Ag$_{4}$RhF$_{7}$ (space group F-43m, no. 216)
functional: r2SCAN shifted to the HSE06 gap
refractive index at long wavelengths: 1.74
electronic permittivity: 3.04
refractive index at 589 nm: 1.83
onset of direct absorption at 1 per μm: 2.60 eV
calculated onset above band gap: 0.29 eV
onset of direct absorption at 10 per μm: 3.31 eV